Computed values

GeGa$_2$Te$_4$ in I-4m2 (at p = 4 GPa) was studied in PBEsol (remark: doubtful), where its DOS within ~0.2 eV of E$_F$ equals 0.468 states/eV per atom. Within PBEsol, cubic LaAlO$_3$ is found to have a density ρ of 6.622 g/cm³, a mean nearest-neighbor separation of 2.042 Å, a cell parameter a of 3.771 Å and an average nearest-neighbor distance at the 6-coordinate Al site of 1.886 Å. Experiment gives LaAlO3 (Pm-3m) a = 3.78 Å (perovskite). Experiment gives LaAlO3 (perovskite, R-3c) a density of 6.532 g/cm³ (from unit-cell volume). C14 TiFe$_2$ (-3% biaxial strain parallel to (0001)) was studied in PBEsol, where its cell parameter a equals 4.517 Å, its unit-cell edge length c equals 7.851 Å, its density ρ equals 7.639 g/cm³, its mean nearest-neighbor separation equals 2.389 Å, its smallest first-neighbour distance of titanium equals 2.662 Å and its maximum distance from Ti to its first-shell neighbors equals 2.862 Å. Measurements on unstrained TiFe2 (hexagonal, P63/mmc) find a = 4.78, c = 7.806 Å. Within PBE, a two-dimensional structure of ordered In$_{0.75}$Ga$_{0.25}$Te is found to have an electron affinity χ of 4.13 eV. ordered Al$_{0.5}$In$_{0.5}$N in P4/mmm was studied in PBEsol, where its computed band-gap energy equals 1.10 eV. When Al0.5In0.5N (alloy, wurtzite, P63mc) is measured, the optical gap is 2.56 eV (film, sputtered on sapphire, degenerate n-type 10^20-10^21 cm-3, Burstein-Moss shifted). KLi$_2$BN$_2$ in I4/mmm (+1% biaxial strain parallel to (110)) was studied in LDA, where its lowest q = 0 optical phonon frequency ν$_{opt}$ (minus sign if imaginary) equals 91.18 cm-1 and its ε$_∞$ (isotropic average) equals 3.621. Within PBE, NbWMoSi$_6$ in Imm2 (at p = 8 GPa) is found to have a DOS within ~0.2 eV of E$_F$ of 0.246 states/eV per atom. Within PBE, Hf$_4$Sn$_2$SiGeO$_{16}$ in P-4m2 (-1.6% uniaxial strain parallel to [110]) is found to have a computed band-gap energy of 3.41 eV.